Q: What does r2SCAN on HSE06 geometries give for Si on the Ga site neighboring F in an interstitial position in InGaZnO4 (space group P2/m) (Ga and Zn ordered in rows, charge +1, spin 1/2, about C1 symmetry, nucleus: Zn with 5 O at 1.95 to 2.17 Å, 2.0 Å from the atom with the most spin) (remark: a lower, rearranged state exists; the isotropic part lacks core polarization)?
A: The isotropic hyperfine coupling constant of ⁶⁷Zn is -21.6 MHz and the ⁶⁷Zn dipolar hyperfine coupling T (A∥ = a_iso + 2T) is 1.13 MHz.

Q: What does r2SCAN on HSE06 geometries give for interstitial N in wurtzite ZnO (space group P63mc) (charge +1, spin 1, about Cs symmetry, nucleus: Zn with 4 O at 1.91 to 2.11 Å, 2.81 Å from the atom with the most spin) (remark: the isotropic part lacks core polarization)?
A: The isotropic hyperfine coupling constant of ⁶⁷Zn is 3.96 MHz and the ⁶⁷Zn dipolar hyperfine coupling T (A∥ = a_iso + 2T) is 1.17 MHz.

Task: estimate the r2SCAN on HSE06 geometries result for Zn on Si's site next to Zn on Si's site in diamond cubic Si (space group Fd-3m) (charge 0, spin 1, about D3d symmetry, nucleus: Zn with 3 Si at 2.38 Å and 1 Zn at 2.80 Å, part of the defect, 2.38 Å from the atom with the most spin, mean of 2 alike) (remark: the ground state is unsure; probably depends on the cell's size; the isotropic part lacks core polarization).
Answer: isotropic hyperfine coupling constant of ⁶⁷Zn -10.9 MHz and ⁶⁷Zn dipolar hyperfine coupling T (A∥ = a_iso + 2T) -2.78 MHz

Task: estimate the r2SCAN on HSE06 geometries result for Zn on Si's site in alpha-quartz SiO2 (space group P3221) (charge -1, spin 1/2, about C2 symmetry, nucleus: Zn with 4 O at 1.84 to 1.86 Å, part of the defect, 1.84 Å from the atom with the most spin) (remark: the isotropic part lacks core polarization).
Answer: isotropic hyperfine coupling constant of ⁶⁷Zn -47.5 MHz and ⁶⁷Zn dipolar hyperfine coupling T (A∥ = a_iso + 2T) -18.1 MHz